Calculations on GeSi2 in P-4m2 with HSE06 yield a calculated maximum gap around the Fermi energy of 1.049 eV and a calculated energy gap between occupied and unoccupied states of 1.049 eV.
With AM05, we obtain for TlRb2Br3 in Immm (remark: doubtful: it includes the strain energy of another functional's geometry) a ΔEf of -1.65 eV atom⁻¹.